Computed values

Na₂WOCl₅ [I4mm]
functional: MACE-MPA-0 (machine-learned potential)
remark: without LO-TO splitting
highest phonon wavenumber at q = 0 (without LO–TO splitting): 868 cm^-1

SrRuIrO₆ [P312]
functional: PBEsol
remark: without LO-TO splitting
highest phonon wavenumber at q = 0 (without LO–TO splitting): 652 cm^-1

AgAlC₄P₂N₂ [Cmm2]
functional: PET-OMAD-S (machine-learned potential)
remark: without LO-TO splitting
highest phonon wavenumber at q = 0 (without LO–TO splitting): 2238 cm^-1

Ba₂NaO₃ [Immm]
functional: HSE06
remark: without LO-TO splitting
highest phonon wavenumber at q = 0 (without LO–TO splitting): 491 cm^-1

WNi₃ [I4/mmm], at p = 5 GPa
functional: PBEsol
remark: without LO-TO splitting
highest phonon wavenumber at q = 0 (without LO–TO splitting): 279 cm^-1

Ta₂ZrSi₂C₅ [P3m1]
functional: PBEsol
remark: without LO-TO splitting
highest phonon wavenumber at q = 0 (without LO–TO splitting): 747 cm^-1

Fe2GaGe [Fm-3m]
functional: PBEsol
remark: without LO-TO splitting
highest phonon wavenumber at q = 0 (without LO–TO splitting): 251 cm^-1

Li₂MgBr₄ [Cmmm], shear strain of +0.75% between the [100] and [001] directions
functional: r2SCAN
remark: without LO-TO splitting
highest phonon wavenumber at q = 0 (without LO–TO splitting): 339 cm^-1

Ga7P2N2Sb3 [R3m]
functional: PBEsol
remark: without LO-TO splitting
highest phonon wavenumber at q = 0 (without LO–TO splitting): 613 cm^-1

In₂Ga₃BP₆ [Pmm2]
functional: GFN1-xTB (tight binding)
remark: without LO-TO splitting
highest phonon wavenumber at q = 0 (without LO–TO splitting): 566 cm^-1

RuCo3Ni2 [P3m1]
functional: PET-OMat-S (machine-learned potential)
remark: without LO-TO splitting
highest phonon wavenumber at q = 0 (without LO–TO splitting): 284 cm^-1

La₂Mn₂O₃Te₂ [Immm]
functional: PBEsol
remark: without LO-TO splitting
highest phonon wavenumber at q = 0 (without LO–TO splitting): 426 cm^-1

Lu₂RuP [Amm2]
functional: PET-OMAD-S (machine-learned potential)
remark: doubtful: it relaxed to a cell whose proportions differ from the given one's by over 8%; without LO-TO splitting
highest phonon wavenumber at q = 0 (without LO–TO splitting): 298 cm^-1

In₂Ga₂SSe₃ [Pm]
functional: r²SCAN+D3(BJ)
remark: without LO-TO splitting
highest phonon wavenumber at q = 0 (without LO–TO splitting): 303 cm^-1

BeMg₃SeTeS₂ [Cm], uniaxially strained by +1.6% along [010], zero transverse strain
functional: PBEsol
remark: without LO-TO splitting
highest phonon wavenumber at q = 0 (without LO–TO splitting): 490 cm^-1

wolframite-type magnesium molybdate [P2/c], ε_biax = -2.4% in the (001) plane
functional: PBEsol
remark: without LO-TO splitting
highest phonon wavenumber at q = 0 (without LO–TO splitting): 907 cm^-1

InAlBAs₃ [Pmn2₁]
functional: PET-OMAD-S (machine-learned potential)
remark: without LO-TO splitting
highest phonon wavenumber at q = 0 (without LO–TO splitting): 586 cm^-1

Mg₂LaTaO₆ [R-3]
functional: HSE06
remark: without LO-TO splitting
highest phonon wavenumber at q = 0 (without LO–TO splitting): 786 cm^-1

MoPt₂Ag [P4/mmm]
functional: PBEsol
remark: without LO-TO splitting
highest phonon wavenumber at q = 0 (without LO–TO splitting): 237 cm^-1

KCd₂InSe₄ [I-42m]
functional: PBEsol
remark: without LO-TO splitting
highest phonon wavenumber at q = 0 (without LO–TO splitting): 212 cm^-1

W₂Ti₂S₇Se [P3m1], ε_biax = +1.5% in the (0001) plane
functional: rVV10
remark: without LO-TO splitting
highest phonon wavenumber at q = 0 (without LO–TO splitting): 393 cm^-1

B₅N₃PAs [Imm2]
functional: r2SCAN
remark: without LO-TO splitting
highest phonon wavenumber at q = 0 (without LO–TO splitting): 1039 cm^-1

Pb₂SnSTe₂ [P3m1]
functional: r2SCAN
remark: without LO-TO splitting
highest phonon wavenumber at q = 0 (without LO–TO splitting): 178 cm^-1

cubic titanium disulfide, shear strain of +6.75% between the [110] and [001] directions
functional: r2SCAN
remark: without LO-TO splitting
highest phonon wavenumber at q = 0 (without LO–TO splitting): 392 cm^-1